Within harmonic transition-state theory on r²SCAN+rVV10//rev-vdW-DF2, the reaction HCO* → CH* + O* on Co/Si-terminated CoSi(100) (remark: the same calculation in rev-vdW-DF2 missed its lab check on barriers; the energy of spin polarization is rev-vdW-DF2's; the slab's lower magnetic state isn't used) is found to have a decadic logarithm of the forward rate coefficient in s⁻¹ at 200 °C of 5.0, a decadic logarithm of the forward rate coefficient in s⁻¹ at 300 °C of 6.4, a decadic logarithm of the forward rate coefficient in s⁻¹ at 400 °C of 7.4 and a log10 of the reverse rate constant in s⁻¹ at 300 °C, per site at unit coverages of 1.6.

Within HSE06, Ni on Hf's site in monoclinic HfO2 (P21/c) (charge 0, spin 1, about C1 symmetry, nucleus: Hf with 7 O at 2.04 to 2.25 Å, 3.82 Å from the atom with the most spin) (remark: the ground state is unsure) is found to have a spin-up minus spin-down electron count in the atom's Voronoi cell of -0.011 electrons, a p contribution to the site's PAW-sphere spin magnetisation of -0.001 electrons and a d contribution to the site's PAW-sphere spin magnetisation of -0.011 electrons.

the surface reaction Al(N(CH3)2)3Br(ads) → Al(N(CH3)2)3(ads) + Br(ads) on aluminum-terminated γ-TiAl(110) was studied in harmonic transition-state theory on RPBE//rev-vdW-DF2, where its decadic logarithm of the forward rate coefficient in s⁻¹ at 200 °C equals 6.7, its decadic logarithm of the forward rate coefficient in s⁻¹ at 300 °C equals 8.0, its decadic logarithm of the forward rate coefficient in s⁻¹ at 400 °C equals 8.8 and its log10 of the reverse rate constant in s⁻¹ at 300 °C, per site at unit coverages equals 4.7.

a freestanding (110)-oriented rutile TiO2 (P42/mnm) film 4 cation layers thick (2×1 surface unit cell, area 38 Å², H2O adsorbed on both sides, 1 on each) was studied in PBEsol on r²SCAN+rVV10 geometries (remark: not checked against measurements; these methods wrongly put other TiO2 phases below rutile), where its energy relative to bulk rutile (P42/mnm) and isolated H2O at 0 K equals 52.3 meV per cation.

Within scalar-relativistic ωB97M-V, the isolated neutral Sr–Cs diatomic system (lowest state identified, atoms colliding head-on, vs. initial relative kinetic energy) (remark: not checked against measurements) is found to have a classical turning point at 1 eV of 3.249 angstrom, a classical turning point at 3 eV of 2.559 angstrom, a classical turning point at 10 eV of 2.067 angstrom, a classical turning point at 30 eV of 1.683 angstrom, a classical turning point at 100 eV of 1.299 angstrom and a classical turning point at 300 eV of 0.979 angstrom.

a substrate-free Hf0.5Zr0.5O2 film 4 cation layers thick, cut parallel to the (011) plane of the monoclinic P21/c crystal (alternating Hf and Zr planes, bare surfaces) was studied in HSE06 on r²SCAN+rVV10 geometries (remark: not checked against measurements), where its specific surface energy (mean of both faces) equals 1.47 J/m2, its relative energy ΔE referenced to monoclinic P21/c bulk equals 864.9 meV per cation and its absolute value of the vacuum-level discontinuity across the film equals 0.01 eV.

Within r²SCAN+rVV10, atomic H adsorbed on chlorinated α-Al2O3(0001), with 5.1 terminal Cl and 5.1 bridging OH per nm² (0.73 adsorbates per nm²) (remark: not checked against measurements) is found to have an adsorption energy (negative if bound) of -0.22 eV and an adsorption energy referenced to half a gas-phase H2 molecule of 2.11 eV.

Within B3LYP-D4/C-PCM with 12 explicit outer waters, the [Ru(C4H5O6)(H2O)4]2+ cation in aqueous media (octahedral, doublet, ligand bound by 1 alcohol O and 1 carboxyl O, protonated at alcohol O and carboxyl O ×2; ligand, in any protonation state: L-tartrate) is found to have a mean bond length from Ru to the ligand's alcohol O of 1.940 Å, an average distance from ruthenium to the coordinated carboxyl oxygen of 2.080 angstrom, an average Ru–OH₂ bond length of 2.078 angstrom, a number of solute–outer water hydrogen bonds with the solute as donor of 10 and a hydrogen-bond number N_HB (donor: outer waters, acceptor: solute) of 2.

One impact of a neutral 25 eV Ar atom on rearranged amorphous Si3N4 with NH2 and NH groups (incident along the normal, aimed at a point 0.1 Å from the middle of the widest gap between the top atoms, on a line that passes 1.87 Å from H 2.1 Å below the top and 0.54 Å from N 3.1 Å below the top, slab at 0 K, depths below the host's highest atom, negative above it) was studied in r²SCAN molecular dynamics (remark: the total energy wasn't well conserved; one trajectory, not a mean; a learned potential made the glass), where its projectile kinetic energy at 40.5 fs equals 3.54 eV, its projectile kinetic energy at 56.4 fs equals 2.53 eV, its projectile kinetic energy at 134.4 fs equals 3.46 eV, its projectile kinetic energy at 194.3 fs equals 3.52 eV, its projectile kinetic energy at 239.2 fs equals 3.46 eV and its projectile kinetic energy at 298.7 fs equals 3.65 eV.

Within r2SCAN, one F atom replacing one O atom in amorphous In-Ga-Zn oxide (In:Ga:Zn atomic ratio 2:1:3) (q = +1, μ_3-fluoride, Zn–F = 2.13 Å, In–F = 2.14 and 2.40 Å) (remark: a learned potential made the glass) is found to have a harmonic frequency of the defect's highest localized mode with the host clamped of 365 1/cm and a net Bader charge of that fluorine atom of -0.80 e.

Within one-shot HSE06 on r²SCAN+rVV10 orbitals and geometries, a wurtzite AlN (11-20) slab model (space group P63mc, 10 cation layers, no substrate) (surface loading of 3 H2O for every 27 Å² of each face) (remark: not checked against measurements) is found to have a total energy minus the energies of bulk wurtzite (B4, P63mc) and isolated H2O at 0 K of -352.5 meV per cation.

The band of the symmetric Ge-H stretch of GeH3 bonded to Ge (one mode per cell) at the reacting site after the step GeH4(g) → GeH3* + H* (at neighbouring atoms of two dimers in one row (bare Si and bare Ge)) on adsorbate-free Si(001)-(2x1) (lateral cell size 2.4 nm²) was studied in PBEsol (remark: the product may have lower forms), where its average interatomic distance in the bonds that stretch equals 1.535 angstrom.